Calculated properties

Within r²SCAN, the neutral In vacancy (site 1 of 3) in In3Ga4AlAs8 (space group Cm) (32-atom supercell, elemental reference states) (remark: doubtful) is found to have a formation enthalpy of 3.7 eV.
The neutral Ni vacancy in Co4Ni3 (space group P63/m) (nickel-rich, 28 atoms/cell) was studied in GGA-PBEsol, where its formation enthalpy equals 1.9 eV.